Compound, Theory, "Shortest interfacial N–Si bond, adsorbate N to surface Si [Å]", "Shortest interfacial N–Ni bond, adsorbate N to surface Ni [Å]"
atomic N adsorbed on Ni-terminated δ-Ni2Si(100) (axes b < a < c), rev-vdW-DF2, 1.77, 1.86